DFT results

Crystal & Case & Functional & Electronic DOS in a window of about ±0.2 eV centered on the Fermi energy [states/eV per atom] \\
\hline
Rh & (111)-oriented surface, 11.1 Å thick & WC & 1.631 \\